Simulation summary

When AuH₃Sr in R3m is calculated with r²SCAN, the hole effective mass mh* harmonically averaged over directions is 0.801 m_0.